Calculated properties

We ran r2SCAN on a neutral lithium-site vacancy in antiperovskite lithium oxychloride (Li-rich) and found that its formation enthalpy is 4.1 eV. When a neutral oxygen-site vacancy in BaDy<sub>2</sub>MnO<sub>5</sub> (space group No. 62) (O-rich) is calculated with r2SCAN+U, the formation enthalpy is 6.4 eV. We ran r2SCAN on a neutral Sn vacancy in TiRh2Sn2 (space group Pmmn) (Sn-rich) and found that its formation enthalpy is 1.6 eV. We ran r2SCAN on a neutral silver-site vacancy in AgRhS<sub>2</sub> (space group No. 160) (Ag-rich) and found that its formation enthalpy is 0.5 eV. When a neutral cadmium-site vacancy in Cd<sub>2</sub>Zn<sub>2</sub>TeSe<sub>3</sub> (space group No. 5) (Cd-rich) is calculated with r2SCAN+rVV10, the formation enthalpy is 3.2 eV. When a neutral oxygen-site vacancy in HfSn<sub>2</sub>O<sub>6</sub> (space group No. 58) (O-rich) is calculated with r2SCAN, the formation enthalpy is 4.7 eV. When a neutral titanium-site vacancy in PbTi<sub>2</sub>O<sub>6</sub> (space group No. 12) (Ti-rich) is calculated with r2SCAN+rVV10, the formation enthalpy is 13.7 eV. We ran r2SCAN on a neutral vanadium-site vacancy in scheelite-type erbium orthovanadate (V-rich) and found that its formation enthalpy is 13.6 eV. When a neutral chromium-site vacancy in CuCrTeO<sub>6</sub> (space group No. 102) (Cr-rich) is calculated with r2SCAN+U, the formation enthalpy is 9.8 eV. We ran r2SCAN+rVV10 on a neutral zinc-site vacancy in ZnAlAsS (space group No. 160) (Zn-rich) and found that its formation enthalpy is 3.3 eV. We ran r2SCAN on a neutral yttrium-site vacancy in Y<sub>4</sub>IrCu<sub>3</sub> (space group No. 229) (Y-rich) and found that its formation enthalpy is 2.3 eV. When a neutral selenium-site vacancy in Sr<sub>2</sub>Cu<sub>2</sub>CoO<sub>2</sub>Se<sub>2</sub> (space group No. 139) (Se-rich) is calculated with r2SCAN+rVV10, the formation enthalpy is 2.9 eV.